Within binary-encounter-Bethe (BEB) theory on Hartree-Fock orbitals with an ωB97M-V threshold, gaseous Mo(NtBu) (name: (tert-butylimido)molybdenum) (remark: not checked against measurements; Hartree-Fock's electronic state may differ from DFT's; a ground state's spin is unsure) is found to have an electron-impact ionization rate coefficient (Maxwellian electrons, kT = 2 eV) of 2.3e-15 m³/s, an electron-impact ionization rate coefficient (Maxwellian electrons, kT = 3 eV) of 9.3e-15 m³/s, an electron-impact ionization rate coefficient (Maxwellian electrons, kT = 5 eV) of 3.7e-14 m³/s and an electron-impact ionization rate coefficient (Maxwellian electrons, kT = 10 eV) of 1.4e-13 m³/s. Within r²SCAN, an unsaturated bond on a Si atom bonded to three other Si atoms, close to the interface of HfSiO4 on Si(001) (0.6 Å into the Si from interface 1, the upper (001) face of Si against HfSiO4, total charge 0, reaction: Si• + HF → Si-F + H) (remark: one path at one site in one model; the released atom ends up bonded, not free; more than one step, with one saddle converged; not checked against measurements) is found to have a forward barrier of 1.24 eV and a reverse barrier of 0.49 eV. Sn_Ti in TiAl3 (I4/mmm, no. 139) was studied in r²SCAN (remark: not checked against measurements), where its solution energy (against bulk Sn and bulk Ti) equals 3.43 eV. Within HSE06 on r2SCAN+rVV10 geometries, monoclinic (P21/c) ZrO2 with Ti on 6.25% of the cation sites (clamped to the polar phase's (001) plane at -3% biaxial strain, in its own lowest orientation, one quasi-random Zr30Ti2O64 cell) (remark: not checked against measurements) is found to have a highest filled level relative to the polar Pca21 film's (aligned at the anions) of -0.12 eV and a lowest empty level relative to the polar Pca21 film's (aligned at the anions) of -0.04 eV.